Simulation summary

Crystal; Symmetry; Functional; Result
TaMnTe₅; Cmcm; r²SCAN+rVV10; magnetic moment 0.00 Bohr magnetons per atom
Sr₄As₃; I-43d; r²SCAN+rVV10; "reflectance at 450 nm 35 %; reflectance at 550 nm 21 %; reflectance at 633 nm 16 %; reflectance at 650 nm 15 %"
K2PbUO6; Fm-3m; r²SCAN; "NN U–O separation 2.07 Å; NN Pb–O separation 2.17 Å; NN K–O separation 3.00 Å"
C₁₄H₁₄B₂N₂O₁₂Pt; P-1; r²SCAN+rVV10; "per-atom electron population of the occupied B(2p) states 1.3; B 2p-band center vs. VBM (occupied states) -5.76 eV; per-atom electron population of the occupied C(2p) states 2.2; C 2p-band center vs. VBM (occupied states) -5.85 eV; per-atom electron population of the occupied O(2p) states 4.7; O 2p-band center vs. VBM (occupied states) -5.04 eV"